Simulation summary

Crystal & Symmetry & Method & Elastic constant C$_{33}$ [GPa] & Elastic constant C$_{44}$ [GPa] & VRH Poisson's ratio \\
\hline
Sr$_2$PtGe (strontium platinum germanide) & R3m & LDA & 31.24 & 3.51 & 0.363 \\